* reaction Ru(Me-amd)2(CO)2* + H* → Ru(Me-amd)(CO)2* + HMe-amd* on Ru(0001) precovered with 10.1 H per nm², 1.59 nm² cell, HMe-amd: N,N'-dimethylacetamidine, Me-amd: N,N'-dimethylacetamidinate: RPBE//rev-vdW-DF2 (remark: the search may have missed a lower arrangement of the layer; the barrier may be too low, as DFT didn't follow the whole path; DFT didn't follow the whole path) E_a relative to separately adsorbed reactants 0.71 eV
* zinc-blende ZnSe (F-43m), interstitial Ta: r²SCAN with HSE06 band edges (remark: a lower state may be missing; a further charge may be stable) highest stable charge state 3 e, lower end of the stable charge-state range 0.00 e
* IrF2 + H → IrF + HF reaction with all species adsorbed on Al/Ir-terminated IrAl(110): r²SCAN+rVV10//rev-vdW-DF2 (remark: the same calculation in rev-vdW-DF2 missed its lab check; the surface itself rearranges; a lower path, on which other bonds change too, may exist; only an estimate, as no saddle converged; further bonds break past the saddle) E_a relative to separately adsorbed reactants 1.45 eV
* amorphous GaZnO_x (Ga/Zn = 1/1), O atom (neighbours Ga at 1.87 Å (which has 3 O), Ga at 1.93 Å (5 O), Zn at 2.10 Å (4 O), Zn at 2.21 Å (5 O); 2.3 Å from the defect) at an O vacancy (charge +1; the missing O was bonded to 1 Ga and 2 Zn; nearest metals Ga at 1.8 Å, Zn at 2.1 Å, Zn at 2.2 Å, Ga at 2.9 Å and Ga at 3.3 Å): DFT-r2SCAN (remark: a learned potential made the glass; this form is never the stable one in HSE06) spin-up minus spin-down s-electron count in the atomic PAW sphere 0.009 electrons, on-site p spin magnetisation within the PAW radius 0.089 electrons
* bare monoclinic HfO2(-111), reaction HfCp(NMe2)3 → Hf(C5H5)(NMe2)2* + NMe2* (dissociative adsorption), 1.31 nm² cell: r²SCAN+rVV10 (remark: the saddle covers only a later part of the step; the saddle may be that of another motion) ZPE(TS) − ZPE(separated reactants) 0.01 eV
* threefold-coordinated Si with two C and one N neighbours and an unpaired dangling bond, near the nitrided SiO2/4H-SiC(11-20) interface, 0.6 Å into the 4H-SiC from interface 2, total charge 0, reaction: Si-H + H2O → Si-OH + H2: DFT-HSE06 (remark: one path at one site in one model; an end point may not be fully relaxed; not checked against measurements) forward energy barrier 0.56 eV, energy of the transition state relative to the final state 2.47 eV, reaction energy -1.91 eV
* P21/c HfO2 with 3.12% of the cations replaced by Al and 3.12% by Nb, 0 GPa, Hf30AlNbO64 quasirandom supercell, single configuration: DFT-PBEsol (remark: not checked against measurements) pseudocubic lattice parameter, shortest axis 5.083 Å, intermediate axis length of the pseudocubic unit cell 5.151 Å, length of the longest pseudocubic cell edge 5.269 Å
* one adsorbed F atom on an Mo(110) substrate: RPBE (remark: not checked against measurements) adsorption energy relative to the free atom (negative = bound) -4.654 eV
* Zn on Ga's site in free-standing monolayer GaS: r²SCAN+rVV10 thermodynamically stable charge state with the Fermi level at mid-gap -1 e
* bare W(110), reaction Mo(PhEt)2 → C16H19Mo* + H* (by C-H scission; Mo(PhEt)2 = bis(ethylbenzene)molybdenum) at a full inhibitor layer of aniline (bound by aniline → C6H6N* + ½ H2; 2.0 per nm²), 1.48 nm² cell, gas at 10 Pa: transition-state theory on rev-vdW-DF2//r²SCAN+rVV10 (remark: not checked against measurements; with estimated vibrations) Arrhenius E_a of the reaction from the adsorbed state at 250 °C 0.03 eV, log10 of the first-order rate constant for reaction of the adsorbed species, in s⁻¹, at 250 °C 11.3, common logarithm of the rate coefficient for the reverse process (per second) at 250 °C 7.3
* amorphous oxide with a metal composition of In:Ga:Zn = 1:2:1, O atom (bonded to 1 In, 1 Ga and 2 Zn; 3.42 Å from the defect) at interstitial H (charge -1; as H on metal; nearest metals Zn at 1.5 Å, Ga at 2.1 Å, In at 3.3 Å, Zn at 3.4 Å and Ga at 3.5 Å): DFT-r2SCAN (remark: not checked against measurements; a learned potential made the glass; usually not the lowest form at this charge; includes a lasting rearrangement of the glass; without the cell's charged background, about 0.2 eV higher per unit of positive charge; with the core hole its sign may differ) initial-state contribution to the O 1s binding energy shift from the average over O atoms in the defect-free film 0.34 eV, ΔE_B(O 1s, initial state) with respect to the same site in the defect-free cell -0.17 eV
* a-ZrO2-coated a-Al2O3, Al atom (bonded to 4 O at 1.81 to 1.97 Å; 1.6 Å from the defect's centre; 2.0 Å into the amorphous Al2O3 from the interface) at an O vacancy (charge 0; 0.3 Å into the amorphous Al2O3 from the interface) in a stack: HSE06 ΔSCF (remark: atoms' shifts narrowly missed their lab check; one small model of the interface; the frozen core made Al's shifts 12% off in test molecules) Al 2p core-level shift relative to the same atom in the defect-free structure -0.68 eV